Simulation summary

InF3 (R-3c) | HSE06@PBE | computed minimum direct band gap 6.058 eV [experiment: band gap = 8.2 eV]
AlSc6YN8 (Pmm2) | PBE (remark: doubtful: the gap is so narrow that the bands may be crossed or inverted) | computed minimum direct band gap 0.150 eV
ScGe2SbS5, sheet, +2% uniaxial strain along the shortest lattice vector | HSE06 | computed minimum direct band gap 1.179 eV
In3Al3PAs5 (P3m1) | HSE06 | computed minimum direct band gap 1.479 eV